Calculated properties

According to r2SCAN+rVV10, the tetragonal CuBSe2(110)/orthorhombic Ba3P4(010) interface has an ideal work of separation of 0.53 J m-2, a shortest interatomic distance across the interface of 2.21 angstrom and an interface dipole barrier of 1.26 eV.
According to r2SCAN+rVV10 with HSE06 band edges, trigonal SnS2(0001) grown on cubic CeO2(111) has a valence band offset ΔEv (positive if lower in CeO2) of -0.50 eV and a conduction band offset ΔEc (positive if lower in CeO2) of -1.70 eV.
At the r2SCAN+rVV10 level, the D0a TaNi3(010)/cubic FeCo(110) interface shows an ideal work of separation of 4.53 J m-2, a shortest interatomic distance across the interface of 2.19 angstrom and a work function difference (TaNi3 minus FeCo) of -0.21 eV.
At the r2SCAN+rVV10 level, the cubic HfN(100)/orthorhombic Si2CN4(100) interface shows a shortest interatomic distance across the interface of 1.81 angstrom and an interface dipole barrier of -2.34 eV.
According to r2SCAN+rVV10 with HSE06 band edges, the hexagonal C(0001)/cubic LaAlO3(110) interface (remark: this method failed a lab check: a barrier's change between two metals on one substrate) has a Schottky barrier to the conduction band of 2.13 eV and a Schottky barrier to the valence band of 2.74 eV.
According to r2SCAN+rVV10, the cubic Ta3Al2C(100)/orthorhombic Si2CN4(100) interface (remark: this method failed a lab check: work of separation) has an ideal work of separation of 2.11 J m-2.
At the r2SCAN level, YGe on ZnO(000-1) shows an energy per unit interface area of -5.37 J m-2.
At the r2SCAN+rVV10 level, a Pt3Sn(111) coating on BeO(10−10) shows an interfacial separation of 2.48 angstrom.
At the r2SCAN level, interstitial Cl at the SiO2/Si0.5Ge0.5(001) interface (at a coverage of 1.62 × 10¹⁴ atoms cm⁻²) (remark: a nearly equal site gives another shift; energies inside the insulator are largely the cost of charging the slab; an idealized interface; this method failed its lab check) shows an E(interstitial in Si0.5Ge0.5 bulk) − E(main interface site) of 2.39 eV, an interfacial interstitial energy relative to the main interface site of 0.00 eV and an E(interstitial in SiO2 bulk) − E(main interface site) of 1.28 eV.
According to r2SCAN+rVV10, the cubic NdSe(100)/tetragonal HgCdTe2(001) [zincblende (100)] interface has a shortest interatomic distance across the interface of 3.07 angstrom and an interface dipole barrier of -1.30 eV.
According to r2SCAN+rVV10, the hexagonal CdS(10-10)/rhombohedral LaSb5O12(10-11) interface has an ideal work of separation of 0.64 J m-2, a shortest interatomic distance across the interface of 1.64 angstrom and an interface dipole barrier of -0.21 eV.
At the r2SCAN+rVV10 with HSE06 band edges level, tetragonal FeF2(101) grown on grossite CaAl4O7(100) shows a valence band offset ΔEv (positive if lower in CaAl4O7) of 2.22 eV and a conduction band offset ΔEc (positive if lower in CaAl4O7) of 0.05 eV.
According to r2SCAN+rVV10, P6/mmm ThNi2(10-11) on P63mc GaN(10-10) has a shortest interatomic distance across the interface of 2.30 angstrom and an interface dipole barrier of -0.93 eV.
According to r2SCAN, Rh2Sn on Ge(100) has an energy per unit interface area of 0.19 J m-2.
According to r2SCAN+rVV10, the hexagonal PtSb(10-10)/SiO2(100) [P4_12_12] interface has a shortest interatomic distance across the interface of 1.98 angstrom.
According to r2SCAN+rVV10, the orthorhombic CuTe(001)/cubic SiGe(110) interface (remark: this method failed a lab check: work of separation) has an ideal work of separation of 0.46 J m-2.